When Fe2Pt2Ni7 [C2/m] is calculated with DFT (PBEsol), the magnetic moment is 0.94 μB/atom.